Calculated properties

Within PET-MAD-S 1.6 (machine-learned potential), BeMg2Te2Se (Cm, No. 8) is found to have a lowest q = 0 optical phonon frequency ν_opt (minus sign if imaginary) of 38.08 cm⁻¹.

Within SCAN+rVV10, Sr3Zn4Si2 (C2/m, No. 12) (remark: doubtful: it includes the strain energy of another functional's geometry) is found to have a formation enthalpy of -0.38 eV atom⁻¹.

RuAg2O2F4 (C2/m, No. 12) (-3% biaxial strain in the (010) plane, other dimensions held) was studied in r²SCAN, where its nearest-neighbor distance averaged over all atoms equals 1.923 Å, its d_min(F–first shell) equals 1.976 Å and its longest center-to-vertex distance in the F coordination polyhedron equals 1.976 Å.

LaMnNP (P4/nmm, No. 129) was studied in MACE-MPA-0 (machine-learned potential), where its V/N equals 14.7 A^3/atom.

CrRhNi2 (F222) (+2.4% biaxial strain in the (001) plane) was studied in r²SCAN (remark: doubtful), where its longest center-to-vertex distance in the Cr coordination polyhedron equals 2.616 Å and its ε_⊥ (normal to the (001) plane) equals -2.461 %.

Within GGA-PBEsol, Cu2InAlO4 (P2/m) (+1% biaxial strain in the (100) plane) is found to have an effective mass of electrons of 0.55 m_e.

MgCd3Po4 (P-43m) was studied in PET-MAD-S 1.6+D3(BJ) (machine-learned potential), where its formation enthalpy equals -0.42 eV atom⁻¹.

Within r2SCAN-L, RbPbI3 (R-3c, No. 167) (remark: doubtful: it includes the strain energy of another functional's geometry) is found to have a formation enthalpy of -1.24 eV atom⁻¹.